Simulation summary

## palladium silicide in P-62m, 0.2 at% Si above stoichiometry
r2SCAN + transition-state theory with r2SCAN vibrations results
remark: this method missed its lab check on diffusion in compounds; the vibrations may not be converged with the k-points; the crystal distorts easily, so it may depend on the cell; may be far off, as the crystal is nearly unstable; a lower path may exist
log10 of the net-transport (not tracer) diffusivity of Pd in cm²/s at 100 °C (in the basal plane): -23.5
log10 of the net-transport (not tracer) diffusivity of Pd in cm²/s at 300 °C (in the basal plane): -17.7
log10 of the net-transport (not tracer) diffusivity of Pd in cm²/s at 400 °C (in the basal plane): -16.0
prefactor of the net-transport (not tracer) diffusivity of Pd (in the basal plane): 2e-07 cm²/s